Computed values

- Al₂NP (Pmc2₁), C dopant on a P site, 25% C: PBEsol calculated widest band gap in the vicinity of the Fermi level 0.357 eV, calculated energy gap between occupied and unoccupied states 0.000 eV